Simulation summary

compound, space group, system, method, result
BiIn3S4, Cc, interstitial Al, the study of a defect in DD-RSH-CAM (in r²SCAN+rVV10's lattice), DD-RSH-CAM depth of the defect's deepest level from the nearer band edge 0.17 eV
vacancy-ordered double perovskite Cs2HfI6, -, I vacancy, the study of a defect in DD-RSH-CAM (in r²SCAN+rVV10's lattice), DD-RSH-CAM depth of the defect's deepest level from the nearer band edge 1.00 eV; EC − ED of the anion vacancy (DD-RSH-CAM) 1.00 eV
AgInS2, Pna21, interstitial Al, the study of a defect in DD-RSH-CAM (with r²SCAN's lattice and size correction), DD-RSH-CAM depth of the defect's deepest level from the nearer band edge 0.59 eV
CdGa4As4Se, R3m, interstitial Cd, the study of a defect in DD-RSH-CAM (with r²SCAN's lattice and size correction), DD-RSH-CAM depth of the defect's deepest level from the nearer band edge 0.16 eV
HgZn2Te3, Cc, interstitial Co, the study of a defect in DD-RSH-CAM (with r²SCAN+rVV10's lattice and size correction), DD-RSH-CAM depth of the defect's deepest level from the nearer band edge 0.33 eV
LiNb3O8, P21/c, O vacancy, the study of a defect in DD-RSH-CAM (with r²SCAN's lattice and size correction), DD-RSH-CAM depth of the defect's deepest level from the nearer band edge 1.34 eV; EC − ED of the anion vacancy (DD-RSH-CAM) 1.22 eV
Ba5Au2O8, I4/mmm, O vacancy, the study of a defect in DD-RSH-CAM (with r²SCAN+rVV10's lattice and size correction), DD-RSH-CAM depth of the defect's deepest level from the nearer band edge 2.02 eV; EC − ED of the anion vacancy (DD-RSH-CAM) 2.02 eV
Tl2TeO3, P21/c, interstitial Al, the study of a defect in DD-RSH-CAM (with r²SCAN+rVV10's lattice and size correction), DD-RSH-CAM depth of the defect's deepest level from the nearer band edge 0.86 eV
Zn4Se3S, P-43m, interstitial Fe, the study of a defect in DD-RSH-CAM (with r²SCAN's lattice and size correction), DD-RSH-CAM depth of the defect's deepest level from the nearer band edge 0.76 eV
monoclinic Ga2O3, -, Ga self-interstitial, the study of a defect in DD-RSH-CAM (with r²SCAN's lattice and size correction), DD-RSH-CAM depth of the defect's deepest level from the nearer band edge 1.16 eV
BaIn2O4, P21/c, interstitial Cu, the study of a defect in DD-RSH-CAM (with r²SCAN's lattice and size correction), DD-RSH-CAM depth of the defect's deepest level from the nearer band edge 1.16 eV
BaSrO2, R-3m, interstitial Cu, the study of a defect in DD-RSH-CAM (on r²SCAN's structures), DD-RSH-CAM depth of the defect's deepest level from the nearer band edge 2.20 eV